DFT results

r²SCAN+rVV10 with HSE06 band edges gives a BAsO4 (100) (I-4)/CdSiAs2 (110) (I-42d) heterostructure a valence offset (film less substrate) of -4.02 eV and a conduction offset (film less substrate) of 1.27 eV.

r²SCAN+rVV10 predicts that P-4m2 AlInP2(001) [zincblende (100)] on F-43m AlAs(100), fit 2 (remark: not checked against measurements) has a valence offset (film less substrate) of -0.08 eV.